compound, symmetry, system, method, remark, ΔE vs. lowest-energy terrace site [eV]
Pt, Fm-3m, "adsorbed atomic H on the (111) surface, unreconstructed, with the A step (close-packed, with a square microfacet), on the vicinal (557) surface with terraces 13.6 Å wide, one H per 8.3 Å of step, with H in the terrace's middle, bonded to 1 Pt of the terrace", RPBE on rescaled PBEsol geometries, "not checked against measurements; a single point with large forces left, so relaxing it would change the energy", 0.00
cubic metallic silver, "Fm-3m, no. 225", "Cl adatom on the (111) surface, stepped (557) surface, unreconstructed, close-packed {100}-faceted steps, 14.1 Å terraces, Cl adsorbed every 8.6 Å along the step, coordinated to 2 step-edge Ag", RPBE on rescaled PBEsol geometries, not checked against measurements, -0.20
hexagonal elemental ruthenium, "P6_3/mmc, no. 194", "F adatom on the (0001) surface, A-type step (close-packed, square microfacet) on the unreconstructed stepped (01-19) surface, terraces averaging 10.5 Å in width between alternating A- and B-type steps, F adsorbed in an hcp hollow at the terrace center, coordinated to 3 terrace Ru, 1 F per 8.1 Å of step length", r2SCAN+rVV10 on rescaled PBEsol geometries, not checked against measurements, 0.11
cubic copper, "Fm-3m, no. 225", "H adatom on the (111) surface, H* on the hcp site in the middle of the terrace (CN = 3 to terrace Cu), one adsorbate per 7.6 Å step length, non-reconstructed (332) vicinal slab, 11.7 Å terraces, close-packed B-step with a triangular microfacet", DFT (PBEsol), not checked against measurements; sensitive to the k-mesh, 0.00